Calculated properties

formula; case; method; remark; quadrupole coupling eQVzz/h of ⁹¹Zr [MHz]
monoclinic zirconium dioxide; C–Ta defect pair (C_{O}–Ta_{Zr}), charge 0, spin 1/2, on the O site with 4 Zr at a mean 2.21 Å, about C1 symmetry, nucleus: Zr with 6 O at 2.04 to 2.29 Å and 1 C at 2.35 Å, 2.35 Å from the atom with the most spin; r²SCAN on HSE06 geometries; "not checked against measurements; this charge is never the stable one"; -20.0